stannous sulfide (SnS) in Pnma
functional: HSE06+D3
formation energy: -0.5 eV/atom
measured: formation enthalpy = -24 kcal/mol (298 K)

NbV₃O₁₀ in P2₁
functional: r2SCAN meta-GGA
magnetic moment: 0.0 μB/atom